Simulation summary

We ran r2SCAN+SOC on a neutral zinc vacancy in Mg2Rh2Zn [P4/mbm] (40-atom host supercell) and found that its mean density of states in a window of roughly ±0.4 eV centred on EF is 0.575 states/eV per atom.

When CuTi2Sb3 [P-4m2] is calculated with vdW-DF2, the mean density of states in a window of roughly ±0.4 eV centred on EF is 0.737 states/eV per atom.

When nickel-site cobalt (next to 2 Ni and 10 Pt) in Pt13Ni3 [Amm2] (1 in every 6 substituted) is calculated with HSE06, the mean density of states in a window of roughly ±0.4 eV centred on EF is 0.567 states/eV per atom, the spin polarization P close to the Fermi level is -18.36 %, the cell spin magnetic moment is 17.97 μB and the largest local spin magnetic moment μ_spin is 2.503 μB.

We ran r²SCAN on a neutral magnesium vacancy in Sr3MgP [Pm-3m] (40-atom host supercell) and found that its mean density of states in a window of roughly ±0.4 eV centred on EF is 0.812 states/eV per atom.

When BaFe2C2 [I4/mmm] is calculated with r2SCAN+rVV10, the mean density of states in a window of roughly ±0.4 eV centred on EF is 0.708 states/eV per atom.

We ran LDA on Fe15PdB8 [Imm2] and found that its mean density of states in a window of roughly ±0.4 eV centred on EF is 0.942 states/eV per atom, its spin polarization P close to the Fermi level is -12.13 % and its largest local spin magnetic moment μ_spin is 1.906 μB.

When Mg3Zr2 [R-3m] is calculated with r²SCAN, the mean density of states in a window of roughly ±0.4 eV centred on EF is 0.712 states/eV per atom.

We ran LDA on GeSi3C3Sn [Amm2] and found that its mean density of states in a window of roughly ±0.4 eV centred on EF is 0.099 states/eV per atom.

We ran SOGGA on neutral palladium on the platinum site (next to 1 Ni, 7 Pd and 4 Pt) in Pt4Pd3Ni [C2/m] (32-atom host supercell) and found that its mean density of states in a window of roughly ±0.4 eV centred on EF is 1.572 states/eV per atom, its spin polarization P close to the Fermi level is -18.29 %, its cell spin magnetic moment is 7.841 μB and its largest local spin magnetic moment μ_spin is 0.822 μB.

When a neutral Zn interstitial in BaSi2 [P6/mmm] (36-atom cell) is calculated with r2SCAN+SOC, the mean density of states in a window of roughly ±0.4 eV centred on EF is 0.476 states/eV per atom.

We ran LDA on sulfur-site antimony (site 1 of 3) in Pt3TeS3Se2 [P3m1] (1 in every 12 substituted) and found that its mean density of states in a window of roughly ±0.4 eV centred on EF is 0.270 states/eV per atom.

We ran PBEsol on CaLa2Zn [Immm] and found that its mean density of states in a window of roughly ±0.4 eV centred on EF is 1.078 states/eV per atom.

When gallium-site indium in Y2Co4GaGe3 [P-4m2] (1 in every 4 substituted) is calculated with HSE06, the mean density of states in a window of roughly ±0.4 eV centred on EF is 0.491 states/eV per atom.

We ran HSE06 on SrNbO3 [R-3c] (remark: doubtful) and found that its mean density of states in a window of roughly ±0.4 eV centred on EF is 0.258 states/eV per atom.

We ran LDA on tellurium-site selenium in Sn4Sb3Te [Cmmm] (1 in every 4 substituted) and found that its mean density of states in a window of roughly ±0.4 eV centred on EF is 0.492 states/eV per atom.

When a neutral scandium vacancy in ScTi2PtN [I4/mcm] (30-atom host supercell) is calculated with PBEsol, the mean density of states in a window of roughly ±0.4 eV centred on EF is 0.698 states/eV per atom.

We ran HSE06 on a neutral Si-on-V antisite in TaVSi [P-62m] (27-atom cell) and found that its mean density of states in a window of roughly ±0.4 eV centred on EF is 0.277 states/eV per atom, its spin polarization P close to the Fermi level is -5.13 %, its cell spin magnetic moment is 10.09 μB and its largest local spin magnetic moment μ_spin is 1.537 μB.

We ran MS-PBEl on TiIrO4 [I41md] (remark: doubtful: the average over energy may be far from the value at the Fermi level itself, and can even change the other way) and found that its mean density of states in a window of roughly ±0.4 eV centred on EF is 0.416 states/eV per atom.

When Ni5Al3 [Cmmm] is calculated with r²SCAN, the mean density of states in a window of roughly ±0.4 eV centred on EF is 0.444 states/eV per atom.

When Ag4Zn [C2/m] is calculated with BEEF-vdW, the mean density of states in a window of roughly ±0.4 eV centred on EF is 0.272 states/eV per atom.

We ran LDA on Nb4IrPd3Si4 [Pm] and found that its mean density of states in a window of roughly ±0.4 eV centred on EF is 0.536 states/eV per atom.

We ran vdW-DF2 on MoSi2-type Ti2Pd [I4/mmm] and found that its mean density of states in a window of roughly ±0.4 eV centred on EF is 0.825 states/eV per atom.

When tellurium-site phosphorus (site 2 of 7) in HfPd3Te7Se [P3m1] (1 in every 21 substituted) is calculated with SOGGA, the mean density of states in a window of roughly ±0.4 eV centred on EF is 0.452 states/eV per atom.

We ran BEEF-vdW on gold-site tungsten in beta-Ti3Au [Pm-3n] (1 in every 8 substituted) and found that its mean density of states in a window of roughly ±0.4 eV centred on EF is 1.313 states/eV per atom.